Q: What does r²SCAN+rVV10 give for rhombohedral InCrS3 (indium chromium sulfide) in R3c, rhombohedral?
A: The maximum eigenvalue of the hole effective-mass tensor is 2.88 m0, the energy separation between the highest and second-highest valence bands at the VBM k-point is 0.10 eV, the minimum energy separation to the next conduction band for states near the CBM is 0.00 eV and the minimum splitting between the top two valence bands near the VBM is 0.00 eV.

Task: estimate the r²SCAN+D4 result for rhombohedral AgH3F4 in R-3, rhombohedral (remark: or more).
Answer: maximum eigenvalue of the hole effective-mass tensor 50 m0

Q: What does r2SCAN meta-GGA give for CsCuO in Cmcm?
A: The maximum eigenvalue of the hole effective-mass tensor is 11.796 m0 and the energy separation between the highest and second-highest valence bands at the VBM k-point is 0.13 eV.

Task: estimate the r²SCAN+D4 result for rhombohedral copper iodide (CuI) in R-3m, rhombohedral (remark: or more).
Answer: maximum eigenvalue of the hole effective-mass tensor 50 m0
When CuI (γ, F-43m) is measured, the hole mass is 1.4 m_e.